Within r2SCAN, a Ga atom (bonded to 4 O; 2.67 Å from the defect) at an O vacancy holding two H (charge +2; as one H on metal and a hydroxyl; the missing O was bonded to 3 In and 1 Zn; nearest metals In at 2.0 Å, In at 2.3 Å, In at 2.4 Å, Zn at 2.4 Å and Zn at 3.0 Å) in glassy InGaZnO4 (remark: such values missed their lab check; a learned potential made the glass) is found to have a C_Q(⁷¹Ga) of 18.4 MHz and a η_Q of 0.56.